crystal  space group  functional  remark  enthalpy of mixing ΔH$_{mix}$ from the R32 end members GeO$_2$ and SnO$_2$ [meV per atom]
Ge2 O6 Sn1  C2, No. 5  WC  doubtful: it includes the strain energy of another functional's geometry  -5.940